Q: What does HSE06-D3(BJ)//r2SCAN+rVV10 give for the reaction N-H* + Ru(EtCp)(dmpd) → N-Ru(EtCp)* + Hdmpd (first ligand exchange; dmpd = 2,4-dimethylpentadienyl) on β-Si$_{3}$N$_{4}$(0001) substrate with reactive-site densities of 6.0 NH$_{2}$/nm² and 6.0 NH/nm² (1.50 nm² supercell) (remark: not checked against measurements)?
A: The adsorption energy before reaction (negative if bound) is -0.80 eV, the reaction energy (from the separated reactants to the separated products) is 1.18 eV, the reaction energy (from the separated reactants to the separated products, at the best site found) is 1.06 eV, the reaction energy (from the separated reactants to the adsorbed products, before desorption) is 0.69 eV and the desorption energy of the gaseous product is 0.49 eV.

Q: What does r2SCAN-D4//ωB97X-D3(BJ) give for the gas-phase reaction WCl5 + SiF(OSiH3)3 → WCl4F + SiCl(OSiH3)3 (second reactant: a molecular model of a fluoride; surface modeled: silica) (remark: not checked against measurements; strong spin-orbit coupling is left out)?
A: The reaction enthalpy at 298 K is 27.7 kJ/mol.

Task: estimate the HSE06-D3//r2SCAN+rVV10 result for Hf(NEtMe)4 adsorbed on hydroxylated α-Al2O3(0001), with 15.3 bridging OH per nm² (coverage 0.73 per nm², intact) (remark: not checked against measurements).
Answer: adsorption energy (negative if bound) -1.24 eV

Q: What does PBEsol on r2SCAN geometries give for Cu on Al's site in Al3Sc [Pm-3m] (remark: not checked against measurements)?
A: The solution energy (against bulk Cu and bulk Al) is 0.08 eV.

Task: estimate the r2SCAN+rVV10 result for the reaction O-H* + Ru(tmm)(CO)3 → O-Ru(CO)3(tmm·H)* (Ru(tmm)(CO)3 = tricarbonyl(trimethylenemethane)ruthenium) at a full inhibitor layer of trimethoxy(propyl)silane (bound by Si(nPr)(OMe)3 + H* → SiC5H13O2* + CH4O; 2.5 per nm²), less one molecule per cell, on amorphous HfO$_{2}$ with 6.7×10¹⁴ OH/cm² (surface cell area 1.19 nm²) (remark: one patch of a glass that a learned potential made).
Answer: Bader charge of the reacting O atom at the transition state -1.17 e, Bader charge of the reacting H atom at the transition state 0.42 e, Bader charge of the reacting Ru atom at the transition state 1.09 e and Bader charge of the reacting C atom at the transition state -0.15 e

Task: estimate the ωB97M-V without VV10//ωB97X-D3(BJ) result for gaseous Zn(CF3) (name: (trifluoromethyl)zinc) (remark: not checked against measurements).
Answer: mean static electronic polarizability 7.87 Å³

Task: estimate the transition-state theory on r2SCAN+rVV10 result for the reaction Hf(NMe2)4 → Hf(NMe2)3* + NMe2* (Hf(NMe2)4 = tetrakis(dimethylamido)hafnium) at a full inhibitor layer of (dimethylamino)trimethylsilane (bound by SiMe3(NMe2) + H* → SiC3H9* + C2H7N; 2.7 per nm²) on amorphous MoO$_{3}$, OH coverage 4.1 nm⁻² (native MoOx model) (cell footprint 1.46 nm², gas pressure set to 10 Pa) (remark: not checked against measurements; a surface atom is drawn up, over an unknown barrier; from a constrained structure, not a true saddle; one patch of a glass that a learned potential made; the product can fall back, so it assumes a further step that takes 1 s; with estimated vibrations).
Answer: log10 of the net rate per site in s⁻¹, ignoring competing reactions (150 °C) -10.7, log10 of the net rate per site in s⁻¹, ignoring competing reactions (250 °C) -11.7 and log10 of the net rate per site in s⁻¹, ignoring competing reactions (350 °C) -12.4

Q: What does r2SCAN + T-matrix and Boltzmann transport give for Ni on C's site in 3C-SiC [F-43m] (neutral) (remark: this method missed its lab check; may not be converged in the phonon mesh)?
A: The threshold defect concentration (lowering the lattice thermal conductivity at 300 K by 10%) is 9.7e+17 cm⁻³ and the threshold defect concentration (lowering the lattice thermal conductivity at 300 K by 50%) is 2.3e+19 cm⁻³.

Q: What does r2SCAN with HSE06 band edges give for the point defect $\mathrm{Cd_{In}}$ in bixbyite In$_{2}$O$_{3}$ [Ia$\bar{3}$, #206] (at the 24d position, 6 × O at ⟨d⟩ = 2.19 Å, all Δμ = 0 relative to the elements) (remark: a lower state may be missing; not checked against measurements)?
A: The formation energy with Fermi level in mid gap is 3.15 eV and the most stable charge with Fermi level in mid gap is -1 e.

Task: estimate the r2SCAN+rVV10//rev-vdW-DF2 result for CH$_{3}$CH$_{2}$OH* → CH$_{3}$CH$_{2}$O* + H* on EtCp-precovered Ru(0001) (1.9 EtCp/nm²) (supercell area of 1.59 nm²) (remark: the same calculation in rev-vdW-DF2 missed its lab check on clean surfaces' barriers).
Answer: activation barrier from the adsorbed reactant 0.70 eV and reverse activation barrier from the separately adsorbed products 1.49 eV

Q: What does r2SCAN-D4//ωB97X-D3(BJ) give for the gas-phase ion-pair formation e⁻ + InH2(OiPr) → InH2⁻ + OiPr⁺ (rearranged) + e⁻ (remark: not checked against measurements)?
A: The thermochemical threshold energy at 0 K is 7.58 eV.

Q: What does r2SCAN+rVV10 give for the reaction H2Se(g) → SeH* + H* (dissociative adsorption) at the two atoms of one dimer (bare Si and bare Si) on adsorbate-free Si(001)-(2×1) (2.36 nm² supercell) (remark: not checked against measurements)?
A: The reaction energy (from the separated reactants to the product) is -2.76 eV.